Computed values

## amorphous-phase InGaZnO4, O atom (bonded to 1 In, 1 Ga and 2 Zn; 3.01 Å from the defect) at an O vacancy (charge 0; the missing O was bonded to 1 In and 2 Ga; nearest metals Ga at 1.6 Å, Ga at 1.8 Å, In at 2.3 Å, Zn at 2.9 Å and Zn at 3.0 Å)
r²SCAN results
remark: such values missed their lab check; a learned potential made the glass
quadrupole coupling C_Q of ¹⁷O: -1.41 MHz
field-gradient asymmetry η: 0.64